First-principles data

the Co-Ag-Al compound Co2Ag3Al2 in #12 (-0.8% biaxial strain parallel to (001)) was studied in EAM (force field) (remark: doubtful: it relaxed to a cell whose proportions differ from the given one's by over 8%), where its V/N equals 15.1 Å³/atom. Within DD-RSH-CAM, Al3BAs3Sb in Amm2 is found to have a calculated smallest direct gap of 1.343 eV. Within TASK, CTe2 in #60 is found to have a calculated smallest direct gap of 1.642 eV. Within PBEsol, HfZr2Ru4Ge2Si2 in Immm is found to have a V/N of 15.7 Å³/atom. the titanium manganese rhodium germanide TiMnRhGe in #216 was studied in PET-OMat-S+D3(BJ) (machine-learned potential), where its bulk modulus equals 217 GPa. Within r²SCAN, the calcium lanthanum bismuth oxide Ca2LaBiO6 in #12 is found to have a bulk modulus of 122 GPa. ordered BiSbSe1.5Te1.5 in #166 (R-3m chemical order, 20% hetero-pairs) was studied in r²SCAN+D3(BJ) (remark: doubtful: the gap is so narrow that the bands may be inverted), where its electron effective mass equals 0.21 m_0. Within B1WC, the rubidium lithium chromium oxide RbLiCrO4 in #173 is found to have a calculated smallest direct gap of 4.467 eV. Within WC, Pb2Ba2Sb2O in #139 is found to have a density of states N(E) averaged over approximately E_F ± 0.2 eV of 0.180 states/eV per atom. Within AM05, LuCsCl2Br2 in #160 (at 1 GPa) (remark: doubtful) is found to have a m_h* (harmonic average over directions) of 2.159 m_0. Within PBEsol, the rubidium thallium silver telluride RbTlAg2Te2 in #51 (P2/m chemical order, 50% hetero-pairs) is found to have a V/N of 31.0 Å³/atom. the cobalt germanide CoGe2 in #136 was studied in r²SCAN, where its formation energy from the elements equals 0.06 eV per atom.